Compound  Symmetry  Case  Theory  Remark  Formation energy [eV/atom]  experiment
cubic tetramanganese nitride  Pm3̄m  -  HSE06  doubtful: it includes the strain energy of another functional's geometry  0.7  formation enthalpy = -128.53 kJ/mol (298 K)
trigonal Co₃SiGe₂  P3̄m1  -  PBEsol  -  -0.2  -
CsPO2  P3121  -  PBEsol  -  -1.9  -
tetragonal ZrNi₂P₂  I4/mmm  -  WC  -  -0.9  -
rhombohedral Pd₃In₂Sn₃  R3̄m  -  PBEsol  -  -0.2  -
hexagonal barium platinate  P6₃22  -  r2SCAN+D3(BJ)  -  -1.7  -
trigonal NaBaLaBr₆  P3  -  r²SCAN  -  -2.4  -
rhombohedral Ba₄Se₃  R3̄m  -  PBEsol  -  -1.7  -
LiCd2GaSe3S  Cc  -  MS0  doubtful: it includes the strain energy of another functional's geometry  -0.8  -
tetragonal Li₂RaPbSe₄  I4̄2m  -  PET-MAD-S 1.6 (machine-learned potential)  -  -1.2  -
rhombohedral HfInS₂  R3̄m  -  PET-OMat-S (machine-learned potential)  -  -1.2  -
Na4BiCo3O8  R-3m  -  PBE+U  -  -1.6  -
hexagonal niobium disulphide  P6₃/mmc  P63/mmc starting geometry  HSE06+D3(BJ)  -  -1.3  NbS2 (phase not stated): formation enthalpy = -356 kJ/mol (298.15 K)
cubic Cs₃InF₆  Fm3̄m  -  HSE06  -  -2.8  -
trigonal TaW₃S₅Te₃  P3m1  -  LDA  doubtful: it includes the strain energy of another functional's geometry  -0.7  -
orthorhombic gallium tantalate  Immm  -  r²SCAN  -  -2.6  -
rhombohedral Cd₄SnSe₅  R3̄m  -  TPSS  doubtful: it includes the strain energy of another functional's geometry  -0.5  -
trigonal SrCaNI  P3̄m1  P3m1 ordering, 50% unlike pairs  r²SCAN  -  -1.4  -
tetragonal Nb₂IrGe₂  P4/mbm  -  BEEF-vdW  -  -0.3  -
hexagonal CoSn₈  P6̄2m  -  HSE06  -  0.2  -
tetragonal FeRh₂Al₄  I4/mmm  -  vdW-DF  doubtful: it includes the strain energy of another functional's geometry  -0.6  -
tetragonal Zr₃NbCN₃  P4/mmm  -  MACE-MPA-0 (machine-learned potential)  -  -1.4  -
ZnGeO3  Amm2  -  RPA@r2SCAN  doubtful: it includes the strain energy of another functional's geometry  -1.8  -
monoclinic C₃Si₇  Cm  -  PBEsol  -  0.1  -
BaYLiS3  P21/m  -  HSE06  -  -2.1  -
RePtS2Se2  Pm  -  LDA  doubtful: it includes the strain energy of another functional's geometry  -0.3  -
tetragonal La₂Ni₄GeSb₃  P4̄m2  -  mBEEF  -  -0.8  -
GaSCl  P3m1  -  rev-vdW-DF2  -  -1.0  -
Ag2InAlS2TeSe  P1  -  PBEsol  -  -0.5  -
tetragonal TiMnIrPd  P4₂/mmc  -  optB86b-vdW  doubtful: it includes the strain energy of another functional's geometry  -0.5  -
A-site-ordered perovskite YCr₄Cu₃O₁₂  -  -  r²SCAN  doubtful  -2.0  -
tetragonal Y₂NiZn  P4/mmm  -  AM05  -  -0.3  -